DFT results

r2SCAN+U run on PuK2I4Cl2 (space group C2/m, monoclinic) finished: calculated energy gap = 0.77 eV
DFT-r2SCAN run on RhCoZr2 (space group Pmc2_1, orthorhombic) finished: plasma energy = 2.15 eV, r.m.s. Fermi speed = 2.64 ×10⁵ m/s, product of resistivity and mean free path = 30.6 ×10⁻¹⁶ Ω m², minimum plasma frequency = 2.03 eV, largest principal plasma frequency = 2.34 eV, electrical resistivity times electron mean free path (ρ·λ) for transport along the best axis = 27.1 ×10⁻¹⁶ Ω m²